DFT results

monoclinic ordered W₀.₅Mo₀.₅O₂ (Cm), 2D sheet, 5L by HSEsol -> E_vac − E_CBM 5.5 eV